DFT results

Compound  Symmetry  System  Method  Net moment [μB per atom]
CrTlOF₃  P2₁, No. 4  -  r2SCAN  0.3
BiFe2SbO6  Cm  -2% biaxial strain in the (100) plane  PW91  1.0
NiZn₂O₃  P3̄m1, No. 164  -  r²SCAN+rVV10  0.0
PdCo₅  P3̄m1, No. 164  -  PBE  1.4
PtMnSe₂  P3̄m1, No. 164  -  LDA  0.0
KCr3O8  C2/m  -1% uniaxial strain along [001]  LDA  0.2
FeMg₃Te₄  P4̄m2, No. 115  -  LDA  0.0
Bi₅NiHf₁₀  I422, No. 97  -  PBE  0.0